Computed values

Crystal & Symmetry & Case & Theory & Remark & Result \\
\hline
elemental antimony & - & free-standing 2D crystal & PBE+D3(BJ) & doubtful & work function φ 3.70 eV \\
tungsten triselenide & #129 & - & PBE+D3(BJ) & - & calculated band-gap energy 0.00 eV \\
Al1 B1 N2 & #187 & - & HSEsol & - & calculated E$_{g}$^dir 3.642 eV \\
Si7 Sn1 & #6 & ε$_{biax}$ = +0.75% in the (100) plane & GFN1-xTB (tight binding) & - & average volume per atom 23.2 Å³ per atom \\